monoclinic Rb2U3Po6 in C2/m, #12 / r²SCAN+rVV10 / plasma energy: 1.58 eV / rms band velocity at the Fermi level: 3.08 ×10⁵ m/s / ρλ: 65.4 ×10⁻¹⁶ Ω m² / lowest plasma frequency ω_p: 0.07 eV / largest principal plasma frequency: 2.09 eV / ρλ along the most favorable axis: 39.6 ×10⁻¹⁶ Ω m²